Q: What does PBEsol ΔSCF on r2SCAN+rVV10 geometries give for a Se atom (in Cl2HHfSe; bonded to H and Hf; accepting an H bond from O) of the adsorbed product of the step O-HfCl3* + H2Se → O-HfCl2(SeH)* + HCl (earlier: HfCl4 binds at O-H and loses Cl as HCl) on α-cristobalite SiO2 (101) with silanol number α_OH = 4.9 nm⁻² (single silanols) (coverage 0.61 per nm²) (remark: its lab check passed, but had no case like this; its calibration, in a metal, may not carry over; the product may have lower forms)?
A: The selenium 3d5/2 ionisation energy referred to the adsorbate-free surface's vacuum level after calibration against a single measured line is 60.14 eV.

Task: estimate the RPBE ΔSCF on r2SCAN+rVV10 geometries result for a Se atom (bonded to 3 Ru of the surface) of reacted H2Se (split into Se (on Ru) and 2 × H (on Ru)) on bare (0001)-oriented ruthenium surface (coverage 0.99 per nm²) (remark: its lab check passed, but had no case like this; its calibration, in a metal, may not carry over; other products may be lower).
Answer: Se 3d5/2 binding energy (referenced to the Fermi level, calibrated to one measured line) 53.82 eV

Q: What does PBEsol ΔSCF on r2SCAN+rVV10 geometries give for a Se atom (bonded to 2 H) of gaseous hydrogen selenide (H2Se) (isolated molecule) (remark: its lab check passed, but lacked some of these elements; its calibration, in a metal, may not carry over)?
A: The E_B(Se 3d5/2) (E_vac = 0, calibrated to one experimental line) is 62.21 eV.